{"formula": "monoclinic HfO2(-111) hydroxylated to 2.3 bridged and 2.3 terminal OH groups/nm²", "case": "surface O atom (bonded to H and Hf, and to Ta of the adsorbate; donating an H bond to O; 0.3 Å above the adsorbate-free surface's top heavy atom) beside intact adsorbed TaF5, θ = 0.76 nm⁻²", "xc": "HSE06 ΔSCF on r2SCAN+rVV10 geometries", "remark": "its lab check passed, but had no case like this; partly dissociated, with a bond stretched by over 18%; a bond of the surface opens", "BE(O 1s) relative to E_vac of the surface prior to adsorption (single-line experimental calibration) [eV]": 536.67, "O 1s core-level shift with respect to the substrate line [eV]": 1.47}